Computed values

r2SCAN+rVV10 predicts that an N atom (in C4H10N; bonded to 2 C, and to Si of the surface) of reacted Ta(NtBu)(NEt2)3 (split into C12H29N3Ta (on Si) and C4H10N (on Si)) on adsorbate-free Si(100) with buckled Si-Si dimers in a p(2×2) arrangement (coverage 0.42 × 10¹⁴ cm⁻²) (remark: other products may be lower) has an interatomic distance between bonded N and C atoms of 1.45 Å, a N–Si(surf) bond length of 1.73 Å and a vertical position with respect to the top non-H surface atom prior to adsorption of 1.3 Å.
r2SCAN+rVV10 predicts that an N atom (bonded to 2 C, and to Hf of the surface) of intact adsorbed pyridine on aminated m-HfO<sub>2</sub>(001) with 3.8 bridging NH<sub>2</sub>/nm² and 3.8 bridging OH/nm² (coverage 0.95 × 10¹⁴ cm⁻²) (remark: the surface is metastable, as it has a lower form) has an interatomic distance between bonded N and C atoms of 1.34 Å, a N–Hf(surf) bond length of 2.64 Å and a vertical position with respect to the top non-H surface atom prior to adsorption of 1.3 Å.
r2SCAN+rVV10 gives an N atom (bonded to 2 C and Al, and to Mo of the surface; one of 3 alike) of intact adsorbed Al(NMe2)3 on bare Mo(110) (coverage 0.89 per nm²) an interatomic distance between bonded N and C atoms of 1.47 Å, an interatomic distance between bonded N and Al atoms of 1.90 Å, a N–Mo(surf) bond length of 2.39 Å and a vertical position with respect to the top non-H surface atom prior to adsorption of 2.5 Å.
r2SCAN+rVV10 gives an N atom (in C9H17N2Zr; bonded to 2 C and Zr; one of 2 alike) of the adsorbed product of the step Ge-H* + ZrCp(NMe2)3 → Ge-Zr(C5H5)(NMe2)2* + HNMe2 on (2×1)-reconstructed Ge(100) surface with each dimer atom capped by one H (coverage 0.78 × 10¹⁴ cm⁻²) (remark: the product may have lower forms) an interatomic distance between bonded N and C atoms of 1.45 Å, an interatomic distance between bonded N and Zr atoms of 2.04 Å and a vertical position with respect to the top non-H surface atom prior to adsorption of 3.4 Å.
r2SCAN+rVV10 predicts that an N atom (bonded to C and W, and to Si of the surface) of intact adsorbed W(NtBu)2(NMe2)2 on clean (010)-oriented NiSi surface (Pnma convention, b shorter than a and c) (coverage 0.44 × 10¹⁴ cm⁻²) (remark: the thin slab distorts; the surface is metastable, as it has a lower form; partly dissociated, with a bond stretched by over 18%) has an interatomic distance between bonded N and C atoms of 1.52 Å, an interatomic distance between bonded N and W atoms of 1.99 Å, a N–Si(surf) bond length of 1.79 Å and a vertical position with respect to the top non-H surface atom prior to adsorption of 2.0 Å.
HSE06 at r2SCAN's lattice gives a complex of C substituting for O and N substituting for O (C<sub>O</sub>–N<sub>O</sub>) in alpha-Al<sub>2</sub>O<sub>3</sub> (defect charge 0, C1 point symmetry) a length of the defect's N-C bond of 1.538 Å.
r2SCAN+rVV10 predicts that an N atom (bonded to 2 C and Si, and to Cu of the surface; one of 2 alike) of intact adsorbed SiMe2(NMe2)2 on bare Cu(100) slab (coverage 0.99 × 10¹⁴ cm⁻²) has an interatomic distance between bonded N and C atoms of 1.48 Å, an interatomic distance between bonded N and Si atoms of 1.78 Å, a N–Cu(surf) bond length of 2.25 Å and a vertical position with respect to the top non-H surface atom prior to adsorption of 2.4 Å.